Task: estimate the DFT (r2SCAN) result for YVIr2Sb2 (Pmn21).
Answer: mean atomic volume 20.8 Å^3/atom

Q: What does DFT (r2SCAN) give for Mg₉ZnGa₂ (P4/mmm, tetragonal)?
A: The modulus of rigidity is 25.0 GPa, the E is 63.8 GPa, the ν is 0.27, the density is 2.94 g cm⁻³, the modulus of hydrostatic compression is 47.1 GPa and the elastic anisotropy (universal index) is 0.27.